Calculated properties

Formula; Space group; System; Method; Remark; Result
tetragonal Ag2MgSiS4; No. 82; Ni substitutional on Mg; r2SCAN with HSE06 band edges; further charges may be stable; "transition level above valence band (+1/0) 0.47 eV; transition level below conduction band (+1/0) 2.46 eV; transition level above valence band (0/-1) 2.01 eV; transition level below conduction band (0/-1) 0.92 eV"
tetragonal Ag2MgGeO4; No. 82; Co substitutional on Mg; r2SCAN with HSE06 band edges; further charges may be stable; "zero phonon line (hole capture at charge 0) 1.40 eV; relaxation energy (hole capture at charge 0) 0.46 eV; mean phonon energy (hole capture at charge 0) 69 meV; lower bound on the Huang Rhys factor (hole capture at charge 0) 6.7; classical barrier to nonradiative capture (hole capture at charge 0) 0.48 eV; emission peak if radiative (hole capture at charge 0) 0.94 eV"
Y3TaO7; C2221; Ti on Ta's site; r2SCAN with HSE06 band edges; further charges may be stable; "transition level above valence band (0/-1) 0.95 eV; transition level below conduction band (0/-1) 4.20 eV; transition level above valence band (-1/-2) 4.31 eV; transition level below conduction band (-1/-2) 0.83 eV"
CaGa2As2; P63/mmc; interstitial H; DD-RSH-CAM; -; "transition level above valence band (0/-1) 0.00 eV; transition level below conduction band (0/-1) 0.49 eV"
(1 1 0)-oriented pyroxene CaZnGe2O6 surface; -; GeO2-terminated, with O beneath, from the bulk band edges; HSE06; -; ionization energy 9.00 eV
orthorhombic MgZn3O4 (magnesium zinc oxide); No. 31; (1 0 0)-oriented surface, Zn2O2-terminated, with MgZnO2 beneath, from the bulk band edges; r²SCAN; -; electron affinity 4.60 eV
monoclinic FeV2Se4 (iron vanadium selenide); No. 8; (2 0 -1)-oriented surface, Se-terminated, with Se and V beneath, from the bulk band edges; HSE06; -; ionization energy 5.19 eV
Sr4Hf3ZrO12; P-1; neutral Hf vacancy, site 1b at 0 0 0.5, Hf-rich; r²SCAN; -; defect formation energy 16.60 eV
monoclinic Zn4O(AsO4)2; No. 14; O interstitial; r2SCAN with HSE06 band edges; -; "transition level above valence band (+1/0) 1.18 eV; transition level below conduction band (+1/0) 2.63 eV; transition level above valence band (-1/-2) 2.38 eV; transition level below conduction band (-1/-2) 1.43 eV"
(1 -2 3)-oriented triclinic Ge3Si13 surface; No. 1; GeSi7-terminated, with Ge2Si6 beneath; r²SCAN; -; work function 4.93 eV
ilmenite-type magnesium titanate; -; Al substitutional on Mg; r2SCAN with HSE06 band edges; further charges may be stable; "unpaired electrons (charge +1) 0.00; unpaired electrons (charge 0) 1"
(1 1 0)-oriented cubic intermetallic Cr3Ir surface; No. 223; Cr-terminated, with Cr and Ir beneath and, on the other side, Cr-terminated, with Ir beneath; r²SCAN; -; "mean surface energy 2.44 J/m²; mean tensile surface stress averaged over directions -1.2 N/m"
(1 1 0)-oriented cubic europium(II) fluoride surface; -; terminated by half a plane of EuF2, with EuF2 beneath; r²SCAN; -; surface energy 0.55 J/m2
(0 0 1)-oriented tetragonal Cu2CdGeTe4 surface; No. 121; terminated by half a plane of Cu, with 2 Te beneath; r2SCAN+rVV10; -; theoretical gap at face 0.16 eV
h-boron nitride; No. 194; Sr substitutional on B; DD-RSH-CAM; -; "transition level above valence band (+1/0) 2.10 eV; transition level below conduction band (+1/0) 4.64 eV; transition level above valence band (0/-1) 3.10 eV; transition level below conduction band (0/-1) 3.64 eV"
(1 0 1)-oriented tetragonal CuAlTeO6 surface; No. 102; O-terminated, with Al beneath, from the bulk band edges; HSE06; -; ionization energy 8.30 eV
wurtzite aluminum nitride; -; Be substitutional on Al neighboring a Hf substitutional on Al; PBE0; -; "transition level above valence band (+1/0) 0.83 eV; transition level above valence band (0/-1) 5.76 eV"
WS2; P63/mmc; H migration by the interstitial mechanism, bulk 2H, charge -1; r²SCAN; r2SCAN's barrier changed by -0.10 eV from the smaller supercell to the larger, so it may not be converged in the cell's size; "migration barrier (within the (0 0 1) plane) 0.36 eV; upper bound on the migration barrier (in all three dimensions) 1.20 eV"
orthorhombic Y3O4Br; No. 63; Br interstitial, in the growth that favours it most; r2SCAN with HSE06 band edges; -; "formation energy with Fermi level at valence band top (charge +1) 0.59 eV; formation energy with Fermi level at valence band top (charge 0) 2.65 eV; formation energy with Fermi level at valence band top (charge -1) 5.05 eV"
α-alumina; -; C substitutional on O neighboring a Si substitutional on Al; r²SCAN; "C_O–Si_Al(+5) has rearranged away from the named sites; C_O–Si_Al(+5) may not be converged; the host may rearrange around C_O–Si_Al(+5)"; transition level above valence band (+5/+3) 0.56 eV
TiRhPtIn; I-4m2; (001) surface, ending in half a plane of RhPt over TiIn; r²SCAN; -; tensile surface stress averaged over directions 0.9 N/m
monoclinic C10H14CuIS2; No. 12; -; r2SCAN+rVV10; -; "layer ionisation energy 4.36 eV; layer electron affinity 2.23 eV; layer thickness between outermost nuclei 8.04 Å; layer spacing in the crystal 6.98 Å; shortest contact between layers 2.11 Å"
rhombohedral K3Au3Sb2 (potassium gold antimonide); No. 166; Te substitutional on Sb; HSE06; -; "transition level above valence band (+1/0) 1.38 eV; transition level below conduction band (+1/0) 0.01 eV"
zinc blende indium arsenide; No. 216; Y substitutional on In, in the growth that favours it most; r2SCAN+rVV10 with HSE06 band edges; -; formation energy with Fermi level in mid gap 1.66 eV